{"compound": "monoclinic HfO2", "space_group": "P2_1/c", "system": "zirconium–indium defect pair (Zr_Hf–In_Hf), charge -1", "method": "DFT (r2SCAN)", "average partial charge from Bader analysis of 2 oxygen atoms 4.1 Å away from the defect center [e]": -1.35, "net Bader charge of one hafnium atom located 4.1 Å from the centre of the defect [e]": 2.63}
{"compound": "GaN", "system": "iron–arsenic defect pair (Fe_Ga–As_N), charge 0, spin 5/2, about C3v symmetry, nucleus: Fe with 3 N at 1.95 Å and 1 As at 2.30 Å, part of the defect and with the most spin", "method": "r²SCAN on HSE06 geometries", "remark": "transition-metal guests' couplings missed their lab check; the orbital term is left out, and may be large", "⁵⁷Fe isotropic HFC constant [MHz]": -8.16, "axial component T of the ⁵⁷Fe hyperfine tensor (A∥ = a_iso + 2T) [MHz]": -0.49}
{"compound": "bare GaAs(110)", "system": "etch step *GaCl + Cl2(g) → *GaCl-Cl + Cl (on 1 As), where Cl is shared with Ga (Cl2 splitting its Cl-Cl bond; once the site has reacted with 1 Cl2), 1.35 nm² cell", "method": "HSE06-D3(BJ)//r²SCAN+rVV10", "remark": "its k-points omit Γ, so the gap may be too wide", "computed energy gap E_g of the thin slab with its surface states prior to the reaction [eV]": 2.06, "E_HOMO − E_vac of the slab before reaction [eV]": -6.12, "lowest unoccupied level of the slab relative to the vacuum level before reaction [eV]": -4.07, "computed band gap of the thin slab with adsorbed products, including surface states [eV]": 1.99}
{"compound": "amorphous indium gallium zinc oxide with an atomic ratio of In:Ga:Zn = 1:4:1", "system": "O atom (bonded to 2 Ga and 1 Zn; 3.32 Å from the defect) at interstitial H (charge -1; as a hydroxyl; nearest metals Ga at 2.4 Å, In at 2.7 Å, Ga at 3.0 Å, Ga at 3.3 Å and Ga at 3.4 Å)", "method": "LAK on r²SCAN geometries", "remark": "such values missed their lab check; a learned potential made the glass; metals trap two of the electrons, and in HSE06 such forms are almost never as stable as charge +1; includes a lasting rearrangement of the glass", "electric quadrupole coupling constant C_Q of the O-17 nucleus [MHz]": 4.43}
{"compound": "pristine p(2×2)-reconstructed Si(100) with buckled dimers", "system": "Ti atom (in C6H18N3Ti; bonded to 3 N, and to Si of the surface) of the adsorbed product of the step Ti(NMe2)4 → Ti(NMe2)3* + NMe2*, coverage 0.85 per nm²", "method": "PBEsol ΔSCF on r²SCAN+rVV10 geometries", "remark": "not checked against measurements; the product may have lower forms; less sure, as electrons probably drifted into a level that the hole pulls down; less sure for a transition metal in a compound", "core-level Ti 2p3/2 binding-energy shift (relative to Ti bonded to 4 N in gaseous Ti(NMe2)4) [eV]": 0.10}
{"compound": "Zr–N bond cleavage in Zr(OH)3-NH2 (a cluster model of the oxidized zirconium nitride surface) by F⁻ in aqueous solution", "system": "3 further explicit waters, etchant at 1 mol/L, a path on which the metal first binds the new group", "method": "ωB97M-V/SMD//B3LYP-D4", "remark": "this method missed its lab check; the change with temperature is unreliable; the metal has fewer neighbors than in many solids, so may react far more easily than its film; the metal may hold too few waters; ωB97M-V's barriers on metals are below measured ones", "ΔG‡ at 80 °C (maximum rise in G from the reactants or any prior minimum) [kJ mol⁻¹]": 39.4}
{"compound": "metathesis reaction MoO2I2 + Al(C2H5)3 → MoO2(C2H5)I + Al(C2H5)2I in the gas phase", "method": "ωB97M-V//ωB97X-D3(BJ)", "remark": "not checked against measurements", "activation enthalpy at 298 K relative to the separated reactants on the singlet surface [kJ mol⁻¹]": -36.0}
{"compound": "amorphous indium gallium zinc oxide with an atomic ratio of In:Ga:Zn = 1:3:6", "system": "Ga atom (neighbours O at 1.82, 1.88, 1.89 and 1.89 Å; nearest metal Ga at 3.02 Å; 2.87 Å from the defect) at interstitial H (charge +1; as a hydroxyl; nearest metals Ga at 2.4 Å, Ga at 2.5 Å, Zn at 2.6 Å, Zn at 2.7 Å and Ga at 2.9 Å)", "method": "r²SCAN ΔSCF", "remark": "not checked against measurements; a learned potential made the glass; without the cell's charged background, about 0.2 eV higher per unit of positive charge", "Ga 2p XPS binding energy shift vs. the mean over Ga atoms in the defect-free film [eV]": 0.22}
{"compound": "slab model of the monoclinic Hf0.5Zr0.5O2 (-111) surface (P21/c, free-standing, 6 cation layers)", "system": "Hf and Zr in alternate planes, with 2 H2O taken up on each face, doped with 1 Si for Hf per 44 Å² cell, dopants in the outermost cation layer at the face with the higher vacuum level before doping", "method": "LDA on r²SCAN+rVV10 geometries", "remark": "not checked against measurements; includes a lasting rearrangement of the host", "ΔE_sol (reactant α-cristobalite, product m-HfO2) [eV per Si]": 0.348}
{"compound": "NbC", "space_group": "Fm-3m", "system": "nickel at the niobium position (Ni_Nb), rich limits set by the pure elements or spontaneous vacancies, ignoring other compounds", "method": "DFT (r2SCAN)", "remark": "not checked against measurements", "Ni impurity formation energy in the Nb-rich limit, referenced to bulk Ni [eV]": 2.59, "Ni impurity formation energy in the C-rich limit, referenced to bulk Ni [eV]": 2.53}
{"compound": "the reaction Al(CH3)2Cl* → Al(CH3)2* + Cl* on Al/Sc-terminated Al3Sc(111) precovered with 7.7 Br per nm²", "system": "1.16 nm² cell", "method": "harmonic transition-state theory on RPBE//rev-vdW-DF2", "remark": "the saddle has no imaginary mode on a rigid slab; any barrier to entering the layer is left out; the saddle is mainly another motion than the bond's breaking; may be too fast, as any rise to the separated fragments isn't counted", "log10 of the reactive sticking probability at 300 °C, assuming no blocking by the layer": -22.5}
{"compound": "Zn0.67Mg0.33O, layered hexagonal, buckling suppressed by constraint, Al dopant on 12.5% and compensating V_cation on 6.25% of cation sites", "system": "stress-free, one quasi-random Zn23Mg16Al6O48 cell", "method": "DFT (r2SCAN)", "remark": "not checked against measurements", "a-axis lattice constant [Å]": 3.421, "c-axis lattice parameter [Å]": 4.267}